DFT results

| formula | symmetry | system | functional | remark | result |
|---|---|---|---|---|---|
| C2F4(011) slab | P2_1/c, no. 14 | - | r2SCAN+rVV10 | - | ionization potential (IP) 6.26 eV |
| Zr2Se3(2-1-16) slab | R-3, no. 148 | - | r2SCAN | - | surface energy γ 0.65 J/m^2 |
| Sc4SeS4 | C2/m, no. 12 | - | r2SCAN | - | volume 20.3 Å³/atom |
| NaBaTeF | P4/nmm, no. 129 | start: r²SCAN | GW (G0W0 from r2SCAN) | - | calculated energy gap 4.48 eV |
| thortveitite (Sc2Si2O7) | C2/m, no. 12 | - | PBE0 | - | static dielectric constant κ 9.4 |
| BaNiO3-type BaTiS3 | - | - | r2SCAN+rVV10 | - | net spin moment 0.00 μB per atom |
| chalcopyrite MgSnSb2 | - | gap: HSE06, wavelength: 589, thickness: 500 | r2SCAN+rVV10 with independent particles and HSE06's gap, at long wavelengths | - | static refractive index in the independent-particle approximation 3.42; long-wavelength birefringence in the independent-particle approximation 0.049 |
| Al4TiO8(20-1) slab | C2/m, no. 12 | - | r2SCAN | - | ionization potential (IP) 8.39 eV |
| Y3Cu3Sb4 | I-43d, no. 220 | - | r2SCAN | - | static dielectric constant κ 30.6 |
| NdMoO4 | P2_1/c, no. 14 | - | HSE06 | 4f levels left out | calculated energy gap 1.48 eV |
| Tb4PdGa12 | Im-3m, no. 229 | - | r2SCAN | 4f moments left out | net spin moment 0.00 μB per atom |
| Sc5Bi4Se | C2/m, no. 12 | - | r2SCAN | - | shear modulus of elasticity 39 GPa; Young modulus 99 GPa |